Calculated properties

- Pb2Sn2S2TeSe in Pm, monoclinic, 1 + 1 superlattice: PET-OMat-S (machine-learned potential) ΔE_f -0.44 eV per atom
- ZrTaN2 in C2/m, monoclinic: WC D(E) averaged from about 0.4 eV below to about 0.4 eV above E_F 0.338 states/eV per atom
- NbWSe2S2 in P3m1, 4 + 4 superlattice: DFT (PBE) (remark: doubtful: it includes the strain energy of another functional's geometry) ΔE_f -0.79 eV per atom
- WS2, sheet, two layers, turned 180°, S over W: DFT (LDA) valence band maximum below the vacuum level 5.50 eV
- CdHgSe2 in P3m1, trigonal, 2 + 2 superlattice: DFT (PBEsol) density 6.846 g/cm³, average nearest-neighbor distance ⟨d_NN⟩ 2.644 Å, length of lattice vector a 4.323 Å, c 14.12 Å, average distance between Cd and its 4 nearest neighbours 2.637 Å, average distance between Hg and its 4 nearest neighbours 2.657 Å
- MoWGe2Si2 in Cmmm, 1 + 1 superlattice: WC D(E) averaged from about 0.4 eV below to about 0.4 eV above E_F 0.197 states/eV per atom
- NaLiAs2Se4 in Cm, monoclinic, 1 + 1 superlattice: MS2 (remark: doubtful) directional harmonic mean hole mass ⟨1/m_h*⟩⁻¹ 0.536 m_e
- Mg2LiAu in P-3m1, 3 + 3 superlattice: SevenNet-l3i5 (machine-learned potential) B_0 44 GPa
- BaSrCuO2Te in P4mm, 1 + 1 superlattice: DFT (PBE) ΔE_f -1.71 eV per atom
- In2GaP2As in Imm2, orthorhombic: PET-MAD-S 1.6 (machine-learned potential) atomic volume 24.7 Å³/atom
- ZrSnSe4 in Cmmm, orthorhombic: DFT (PBEsol) ΔE_f -0.68 eV per atom
- HfZrTi2Si4 in Pm, monoclinic, 1 + 1 superlattice: DFT (PBE) D(E) averaged from about 0.4 eV below to about 0.4 eV above E_F 0.376 states/eV per atom
- HfZrCl8 in P-1, triclinic, 2 + 2 superlattice: vdW-DF-cx atomic volume 27.1 Å³/atom
- CoO2, sheet: r2SCAN+rVV10 magnetic moment 0.33 Bohr magnetons per atom
- Cs2CdPbBr6 in Fm-3m, cubic: PET-OMAD-S (machine-learned potential) atomic volume 36.4 Å³/atom
- NiMn in P-6m2: DFT (PBEsol) (remark: doubtful) D(E) averaged from about 0.4 eV below to about 0.4 eV above E_F 1.509 states/eV per atom
- FeCuNi2 in P2/m, monoclinic: RPBE magnetic moment 1.00 Bohr magnetons per atom
- Ti2TaNbCu2Ru2 in Pmm2, orthorhombic, 2 + 2 superlattice: DFT (PBEsol) atomic volume 14.6 Å³/atom
- InGaTe2, sheet, two layers, turned 180°, Te over Te: PBE+D3(BJ) (remark: doubtful) valence band maximum below the vacuum level 5.07 eV
- Nb3AsP2 in Imm2, orthorhombic: SevenNet-0 (machine-learned potential) ΔE_f -0.84 eV per atom
- ZrWN2 in P-3m1, trigonal, 1 + 1 superlattice: rev-vdW-DF2 atomic volume 11.1 Å³/atom
- PdPtTe2 in P2_1/m, monoclinic: DFT (PBE) D(E) averaged from about 0.4 eV below to about 0.4 eV above E_F 0.487 states/eV per atom
- VSSe, sheet, two layers, turned 180°, Se over Se: PBE+D3(BJ) calculated E_gap 0.00 eV
- PtSSe, 2D form, two layers, parallel, S over Se: PBE+D3(BJ) (remark: doubtful) electron affinity χ 4.11 eV